{"compound": "amorphous Ta2O5 with 4.7 OH groups/nm²", "system": "surface O atom (bonded to 2 Ta, and to Ta of the adsorbate; 1.9 Å below the adsorbate-free surface's top heavy atom) beside the adsorbed product of the step O-H* + O-Ta(NMe2)4* → (O)2Ta(NMe2)3* + HNMe2 (earlier: Ta(NMe2)5 binds at O-H and loses NMe2 as HNMe2), surface coverage 0.79 nm⁻²", "method": "r2SCAN+rVV10", "remark": "one small patch, and a learned potential made the glass; the surface is metastable, as it has a lower form; the product may have lower forms", "d_min(O–Ta) [Å]": 2.06, "length of the longest oxygen–tantalum bond [Å]": 2.22, "substrate–adsorbate bond distance d(O–Ta) [Å]": 1.94}
{"compound": "clean Ta(110)", "system": "O atom (bonded to 3 Ta of the surface; one of 2 alike) of reacted O2 (split into 2 × O (on Ta)), surface coverage 0.81 nm⁻²", "method": "r2SCAN+rVV10", "remark": "other products may be lower", "shortest O–Ta bond length to the surface [Å]": 2.02, "max. O-Ta bond length (adsorbate-substrate) [Å]": 2.07, "height relative to the topmost heavy atom of the surface before adsorption [Å]": 1.1}